DFT results

## GdAgP4O12 [P21/c]
DFT-r2SCAN results
magnetic moment: 0.39 μ_B/atom

## Al2Sc4Y [R-3m, rhombohedral]
DFT-r2SCAN results
magnetic moment: 0.00 μ_B/atom

## Gd4CoI5 [P-1]
r2SCAN+rVV10 results
magnetic moment: 0.00 μ_B/atom

## B2Ba2MnO6 [C2/m, monoclinic]
r2SCAN+U results
magnetic moment: 0.00 μ_B/atom

## MgTe8Tl4U3 [R-3m, rhombohedral]
r2SCAN+rVV10 results
magnetic moment: 0.50 μ_B/atom

## La2Ni5Ga4 [Fmmm]
DFT-r2SCAN results
magnetic moment: 0.05 μ_B/atom

## CoPtSc2 [P4/mmm, tetragonal]
DFT-r2SCAN results
magnetic moment: 0.17 μ_B/atom

## Cu2F8KSn [P-1, triclinic]
r2SCAN+U results
magnetic moment: 0.08 μ_B/atom